A neutral N vacancy (site 2 of 4) in InAl3N4 [P3m1] (32-atom cell) was studied in hybrid DFT (HSE06), where its computed ε(lowest unoccupied) − ε(highest occupied) equals 0.000 eV.
The (110) facet of tetragonal LiBO2 (lithium metaborate) [No. 122] (8.9 Å thick) was studied in DFT-PBE, where its average nearest-neighbour interatomic distance equals 1.562 Å, its z_max − z_min of the slab's atomic positions equals 7.989 Å and its minimum atomic pair distance r_min equals 1.324 Å.
the (001) rock-salt hafnium nitride surface [No. 225] (4.5 Å thick) was studied in SevenNet-l3i5 (machine-learned potential), where its specific surface energy equals 1.35 J/m^2.
A sheet of InTe [P-6m2] (1 layer) was studied in PBE+D3(BJ), where its electron affinity (EA) equals 3.83 eV.
monoclinic Mg3Zn2HgO6 [No. 5] was studied in DFT-PBEsol, where its formation energy from the elements equals -1.84 eV per atom.
Within AM05, a neutral lanthanum-on-aluminum antisite defect (La_{Al}) in tetragonal LaAlSi [No. 109] (calculated in a cell of 30 atoms) is found to have a computed ε(lowest unoccupied) − ε(highest occupied) of 0.000 eV.
the (11-20) rhombohedral Ni3Cu3Al2 surface [No. 166] (8.1 Å thick) was studied in MACE-MPA-0 (machine-learned potential), where its specific surface energy equals 1.68 J/m^2.
the (11-20) trigonal Ge4SiC3 surface [No. 156] (8.4 Å thick) was studied in DFT-PBEsol (remark: doubtful: it includes the strain energy of another functional's geometry), where its specific surface energy equals 0.92 J/m^2.
The (11-20) surface of HfVN2 [P-6m2] (8.9 Å film) was studied in DFT-PBE, where its computed band gap equals 0.00 eV.
A two-dimensional structure of rhombohedral ZnAl2S4 (zinc thioaluminate) [No. 160] (2 ML) was studied in revPBE+D3(BJ) (remark: doubtful), where its work function equals 2.82 eV.
Within DFT-PBEsol, the (001) facet of monoclinic ZrTiO4 (zirconium titanate) [No. 12] (7.2 Å thick) is found to have an ionisation energy of 6.26 eV.
Within DFT-PBEsol, La8O4SeS7 [Pm] is found to have a calculated density of 5.513 g/cm3, an average nearest-neighbour interatomic distance of 2.562 Å, a cell length a of 7.077 Å, a b of 4.079 Å, a length of lattice vector c of 15.43 Å and a β angle of the conventional unit cell of 90.31 °.